Simulation summary

| formula | space group | functional | computed bandgap energy [eV] |
|---|---|---|---|
| Ga3HfCl7 | Cm | hybrid DFT (HSE06) | 3.51 |
| Ga4InCuSe8 | P-42m | r2SCAN+rVV10 | 0.73 |
| UCs2F6 | Immm | hybrid DFT (HSE06) | 3.53 |
| InYBa2O5 | Cmc2_1 | hybrid DFT (HSE06) | 4.04 |
| Ag2BaSiTeS3 | P1 | hybrid DFT (HSE06) | 1.77 |
| HfLaAs2 | R-3m | DFT (r2SCAN) | 0.00 |
| SnTaSc | P4/nmm | DFT (r2SCAN) | 0.00 |
| Ba2As6O11 | P-1 | hybrid DFT (HSE06) | 4.48 |
| La4CBi2 | P2_1/m | r2SCAN+rVV10 | 0.00 |
| KAc2TaO6 | C2/m | hybrid DFT (HSE06) | 5.25 |
| Y3LiNa2Se6 | C2/m | hybrid DFT (HSE06) | 2.62 |
| VZrSr2O6 | P-1 | hybrid DFT (HSE06) | 2.55 |